Simulation summary

Formula  System  Functional  Remark  Result
non-crystalline RuO₂ skin on Ru(0001) carrying 3.8 OH groups per nm² (native oxide of ruthenium, modelled)  bis(ethylcyclopentadienyl)ruthenium adsorbed on a full inhibitor layer of acetylacetone (enol) (bound by Hacac + OH* → C5H7O2* + H2O; 2.5 per nm²), less one molecule per cell,, 1.57 nm² cell  r2SCAN+rVV10  one patch of a glass that a learned potential made  closest approach of the molecule's H to any surface Ru atom 2.94 Å; precursor Ru height relative to the top of the undisturbed layer (highest heavy atom) -0.6 Å; Bader charge of the adsorbate 0.04 e
clean Ru(0001)  H2O adsorbed on a full inhibitor layer of N,N-dimethylaniline (bound by PhNMe2 → C8H10N* + ½ H2; 1.9 per nm²), 1.57 nm² cell  r2SCAN+rVV10  -  closest approach of the molecule's H to any surface Ru atom 2.57 Å; Bader charge of the adsorbate -0.05 e